## wolfram in Im-3m, exchange of a solute V atom with a neighboring W vacancy, d = 2.74 Å, Δ(x, y, z) = (0.5, 0.5, 0.5) in fractional coordinates
RPBE + a wind-force scattering model results
remark: the same calculation in r2SCAN missed its lab check; the calculated sign isn't robust; its sign is often wrong in transition metals
electron-wind coefficient K, the wind's effective charge times the resistivity (negative if pushed along the electron flow) (current along the jump): 35 μΩ cm

## *NiCl2 → *NiCl + *Cl on the Al/Ni-terminated NiAl(110) facet
r2SCAN+rVV10//rev-vdW-DF2 results
remark: the same calculation in rev-vdW-DF2 missed its lab check
activation barrier from the adsorbed reactant: 0.20 eV
energy of the transition state relative to the gas-phase reactant: -2.56 eV